DFT results

We ran RPBE ΔSCF on r2SCAN+rVV10 geometries on a C atom (in C6H18N3Sn; bonded to 3 H and N; one of 6 alike) of reacted Sn(NMe2)4 (split into C6H18N3Sn (on Ru) and C2H6N (on Ru)) on pristine ruthenium (0001) substrate (areal coverage of 0.99 per square nanometer) (remark: its lab check passed, but had no case like this; other products may be lower) and found that its C 1s core-level binding energy (CLBE, Fermi-level reference, aligned to one measured peak) is 285.27 eV.
We ran HSE06 ΔSCF on r2SCAN+rVV10 geometries on a C atom (in a molecule with no bond to the surface; bonded to 3 H and N; one of 6 alike) of intact adsorbed ZrCp(NMe2)3 on amorphous SiO2 with 4.1 Si-CH3 per nm² (coverage 0.69 per nm²) (remark: its lab check passed, but had no case like this; one small patch, and a learned potential made the glass) and found that its C 1s core ionization energy (relative to the vacuum level of the surface with no adsorbate, calibrated using one experimental peak) is 289.93 eV.
When a C atom (bonded to H, C and N; one of 2 alike) of intact adsorbed 1,3-dimethylimidazol-2-ylidene on hydroxylated monoclinic HfO2(-111), with 2.3 terminal OH and 2.3 bridging OH per nm² (coverage 0.76 per nm²) is calculated with HSE06 ΔSCF on r2SCAN+rVV10 geometries (remark: its lab check passed, but had no case like this), the C 1s core ionization energy (relative to the vacuum level of the surface with no adsorbate, calibrated using one experimental peak) is 291.37 eV.
When a C atom (in C2H6Ga; bonded to 3 H and Ga; one of 2 alike) of reacted GaMe3 (split into C2H6Ga (on F) and CH3 (on Al)) on a-Al₂O₃ with F coverage of 7.2 nm⁻² (areal coverage of 0.90 per square nanometer) is calculated with r2SCAN ΔSCF on r2SCAN+rVV10 geometries (remark: its lab check passed, but had no case like this; one small patch, and a learned potential made the glass; the surface is metastable, as it has a lower form; other products may be lower), the C 1s core ionization energy (relative to the vacuum level of the surface with no adsorbate, calibrated using one experimental peak) is 290.91 eV.
We ran r2SCAN ΔSCF on r2SCAN+rVV10 geometries on a C atom (bonded to 3 H and C; one of 4 alike) of intact adsorbed SiH3(NiPr2) on p(2×1)-O/Mo(110) (0.5 ML, threefold hollow) (areal coverage of 0.89 per square nanometer) (remark: its lab check passed, but had no case like this; at best metastable, as a reacted form is lower; the hole is probably overscreened in this small cell) and found that its C 1s core-level binding energy (CLBE, Fermi-level reference, aligned to one measured peak) is 284.54 eV.
When a C atom (in C3H7Cl2Si; bonded to 3 H and C) of reacted Si(nPr)Cl3 (split into C3H7Cl2Si (on Cu) and Cl (on Cu)) on pristine copper (111) substrate (areal coverage of 1.14 per square nanometer) is calculated with PBEsol ΔSCF on r2SCAN+rVV10 geometries (remark: its lab check passed, but had no case like this; other products may be lower; the hole is probably overscreened in this small cell; a charge-transfer final state, so the main line may lie higher), the C 1s core-level binding energy (CLBE, Fermi-level reference, aligned to one measured peak) is 284.46 eV.